First-principles data

* SnZnNa$_2$S$_4$ in I-42m: optB88-vdW computed E$_g$ 1.25 eV [observed: SnZnNa2S4 (tetragonal, I-4): band gap = 3.1 eV]
* GaIn$_4$P$_4$Sb in Imm2: TASK electron band mass 0.10 m_0
* ZrHf$_2$CN$_2$ in Fmmm: HLE17 computed E$_g$ 0.00 eV
* VK$_3$O$_4$ in I-42m, (001)-plane biaxial strain: +2%: DFT (r2SCAN) lattice strain Δd/d$_0$ of the (001) planes -3.168 %
* Bi$_2$Mg$_4$AsPO$_{12}$ in Amm2: r2SCAN+D3(BJ) (remark: doubtful: it includes the strain energy of another functional's geometry) ΔE$_{mix}$ vs. Cmcm Mg$_2$BiPO$_6$ and Cmcm Mg$_2$BiAsO$_6$ 3.129 meV atom⁻¹
* MgZrIrCo in F-43m, +3% biaxial strain in the (110) plane: hybrid DFT (HSE06) lowest q = 0 optical phonon frequency ν$_{opt}$ (minus sign if imaginary) 164.1 cm-1
* NiCrBaAs$_2$ in I-4m2: TASK (remark: doubtful) net magnetic moment μ 0.40 μB/atom
* Pt$_2$HfS$_2$Se$_4$ in Cm: DD-RSH-CAM computed E$_g$ 1.20 eV
* ZnRuBaGe$_2$ in I-4m2: revTPSS electronic DOS in a window of about ±0.2 eV centered on the Fermi energy 0.595 states/eV per atom
* NbSnGe$_2$ in Pmc2$_1$: DFT (r2SCAN) electronic DOS in a window of about ±0.2 eV centered on the Fermi energy 0.254 states/eV per atom
* Cs<sub>3</sub>TaS<sub>4</sub> in I-43m, in the Tl<sub>3</sub>TaS<sub>4</sub> lattice: PET-OMat-S (machine-learned potential) lowest q = 0 optical phonon frequency ν$_{opt}$ (minus sign if imaginary) 47.18 cm-1
* Cs2PtI6 in Fm-3m: DFT (r2SCAN) lowest q = 0 optical phonon frequency ν$_{opt}$ (minus sign if imaginary) 25.81 cm-1, average κ$_L$ at 300 K 0.244 W/(m·K), average lattice thermal conductivity of the isotopically pure crystal at 300 K 0.244 W/(m·K)